Calculated properties

1. TiMnFe2Ir2Al2 in P-4m2: DFT (LDA) near-Fermi-level density of states (DOS, window half-width ≈ 0.4 eV) 0.526 states/eV per atom, spin polarisation near the Fermi level 69.61 %, highest spin magnetic moment among all atomic sites 2.607 Bohr magnetons